Crystal  Space group  System  Theory  Remark  Result
F6MgMo  Fm-3m  -  r2SCAN meta-GGA  -  atomic volume 15.1 Å^3/atom
Cl4H2Sn2  P2_1/c  biaxial ε∥ = +1%, (001) plane  PBE0  -  calculated lowest direct bandgap 5.094 eV
Pb6SSe4Te  P3m1  biaxial ε∥ = +1.2%, (0001) plane  HSE06 hybrid DFT  -  calculated lowest direct bandgap 0.870 eV; total energy per atom referenced to zero strain 1.971 meV atom⁻¹; average of the two in-plane principal stresses (tension taken as positive) 0.886 GPa
Na2IrF6  P-31m  at 2.5 GPa  SOGGA  -  net magnetic moment μ 0.11 μB per atom
FeMn3Pd3Pt  Pmm2  -  SevenNet-0 (machine-learned potential)  not the ground state  incompressibility 165 GPa
CaCdO6WZn  R3  -  r2SCAN meta-GGA  -  calculated lowest direct bandgap 3.345 eV
FeMn3Ru12  Im-3m  -  DFT (PBEsol)  -  calculated energy gap 0.00 eV
Re2S5Te3W2  P3m1  biaxial ε∥ = -1%, (0001) plane  revTPSS  -  calculated energy gap 0.00 eV
Cu13Pd2  P-1  -  MEAM (force field)  -  Voigt–Reuss–Hill shear modulus 50.40 GPa; Hill Young's modulus EH 136.0 GPa; Poisson's ratio (Hill) 0.349; longitudinal wave velocity of the polycrystalline aggregate 4.752 km/s; polycrystalline transverse sound velocity 2.287 km/s; Debye temperature from elastic wave velocities 334.9 K
NiRu3  Pmm2  biaxial ε∥ = +0.75%, (001) plane  r2SCAN meta-GGA  -  atomic volume 13.0 Å^3/atom
Cs2PbF2Br4  I4/mmm  -  r2SCAN meta-GGA  -  atomic volume 34.2 Å^3/atom
BiFeNbO6Sr  R3  -  LDA+U  -  calculated energy gap 1.12 eV